Simulation summary

thallous chloride [P213, cubic] | r2SCAN+rVV10 | crystal density: 6.67 g/cm^3 | energy relative to competing phases: 35 meV per atom | E_coh: 3.01 eV/atom; vs experimental value: TlCl (Pm-3m): density 7.02 g/cm³, cohesive energy 121.7 kcal/mol
Cu1 Fe1 Pt1 [Imm2, orthorhombic] | DFT (r2SCAN) | V/N: 13.2 Å³/atom
Pb1 Se3 Tl4 [I4/mcm, tetragonal] | DFT (r2SCAN) | V/N: 29.1 Å³/atom
As2 Cu1 Dy1 [P4/nmm, tetragonal] | DFT-PBE (remark: 4f moments left out) | net spin moment: 0.00 μB per atom
K2LiInF6 [Fm-3m] | DD-r2SCANH with spin-orbit coupling | calculated band gap: 11.52 eV
gadolinium(III) telluride [R-3, rhombohedral] | r2SCAN+rVV10 | largest atomic magnetic moment: 7.03 μB | magnetisation μ_0M: 0.44 T | E(lowest non-FM order) − E(FM): -2 meV per magnetic atom
Ba2 F12 Na2 V3 [P-3, trigonal] | r2SCAN+U | V/N: 14.7 Å³/atom
anti-Ruddlesden-Popper Sr4P2O | r2SCAN+rVV10 | net spin moment: 0.00 μB per atom